Computed values

Crystal, Symmetry, Method, Remark, Result
Hf4NiAl, P4/mcc, PET-OMat-S (machine-learned potential), -, "elastic tensor component C44 41.39 GPa; VRH Poisson's ratio 0.386; longitudinal acoustic velocity (polycrystalline average) 3.589 km/s; speed of sound (shear waves, polycrystal) 1.546 km/s; Debye temperature (elastic) 194.5 K"
TiTaSi, P4/mbm, MACE-MPA-0 (machine-learned potential), -, "elastic tensor component C44 103.9 GPa; VRH Poisson's ratio 0.272; longitudinal acoustic velocity (polycrystalline average) 5.852 km/s; speed of sound (shear waves, polycrystal) 3.274 km/s; Debye temperature (elastic) 432.1 K"
Ga₄PtRu₃, R3̄m, SevenNet-l3i5 (machine-learned potential), -, "elastic tensor component C44 27.28 GPa; VRH Poisson's ratio 0.439; longitudinal acoustic velocity (polycrystalline average) 4.480 km/s; speed of sound (shear waves, polycrystal) 1.476 km/s; Debye temperature (elastic) 206.4 K"
Ag₄Ti, I4/m, PBEsol, -, "elastic tensor component C44 78.23 GPa; VRH Poisson's ratio 0.338; longitudinal acoustic velocity (polycrystalline average) 4.467 km/s; speed of sound (shear waves, polycrystal) 2.210 km/s; Debye temperature (elastic) 291.1 K"
Pt2PdNi5, R3m, EAM (force field), -, elastic tensor component C44 52.91 GPa; VRH Poisson's ratio 0.352
CoTi₄, I4/m, MEAM (force field), doubtful: it relaxed to a cell whose proportions differ from the given one's by over 8%, "elastic tensor component C44 71.66 GPa; VRH Poisson's ratio 0.349; longitudinal acoustic velocity (polycrystalline average) 5.804 km/s; speed of sound (shear waves, polycrystal) 2.795 km/s; Debye temperature (elastic) 375.7 K"
ordered CsNa₀.₅Li₀.₅Se, P4̄m2, PET-OMat-S+D3(BJ) (machine-learned potential), -, "elastic tensor component C44 9.64 GPa; VRH Poisson's ratio 0.276; longitudinal acoustic velocity (polycrystalline average) 2.945 km/s; speed of sound (shear waves, polycrystal) 1.638 km/s; Debye temperature (elastic) 173.6 K"
Ti₂Zr₄HfN₇, R3m, SevenNet-l3i5 (machine-learned potential), -, elastic tensor component C44 149.9 GPa; VRH Poisson's ratio 0.287
Ru₂NiPt, P4mm, r²SCAN, -, "elastic tensor component C44 165.6 GPa; VRH Poisson's ratio 0.277; longitudinal acoustic velocity (polycrystalline average) 5.790 km/s; speed of sound (shear waves, polycrystal) 3.214 km/s; Debye temperature (elastic) 450.4 K"
V₂TiHf₄N₇, R3m, PET-OMat-S (machine-learned potential), not the ground state, elastic tensor component C44 168.5 GPa; VRH Poisson's ratio 0.255
LaYO₃ (lanthanum yttriate), R3̄, PBEsol, -, "elastic tensor component C44 47.37 GPa; VRH Poisson's ratio 0.330; longitudinal acoustic velocity (polycrystalline average) 5.689 km/s; speed of sound (shear waves, polycrystal) 2.869 km/s; Debye temperature (elastic) 382.6 K"
Al₃Au₂IrHf₃, P6̄2m, PET-OMAD-S (machine-learned potential), -, "elastic tensor component C44 86.58 GPa; VRH Poisson's ratio 0.313; longitudinal acoustic velocity (polycrystalline average) 4.260 km/s; speed of sound (shear waves, polycrystal) 2.222 km/s; Debye temperature (elastic) 285.0 K"
Ga₂PdCaGe, I4mm, MACE-MPA-0 (machine-learned potential), -, "elastic tensor component C44 25.09 GPa; VRH Poisson's ratio 0.342; longitudinal acoustic velocity (polycrystalline average) 3.760 km/s; speed of sound (shear waves, polycrystal) 1.842 km/s; Debye temperature (elastic) 227.6 K"
ordered Sc₀.₃₇₅In₀.₂₅Al₀.₃₇₅N, P3m1, PET-OMat-S+D3(BJ) (machine-learned potential), -, elastic tensor component C44 53.49 GPa; VRH Poisson's ratio 0.328
ZnCuY, P6̄2m, PET-MAD-S 1.6 (machine-learned potential), -, "elastic tensor component C44 51.51 GPa; VRH Poisson's ratio 0.301; longitudinal acoustic velocity (polycrystalline average) 4.316 km/s; speed of sound (shear waves, polycrystal) 2.302 km/s; Debye temperature (elastic) 289.0 K"
Li2ThBr6, P-31m, MACE-MPA-0+D3(BJ) (machine-learned potential), -, elastic tensor component C44 4.10 GPa; VRH Poisson's ratio 0.276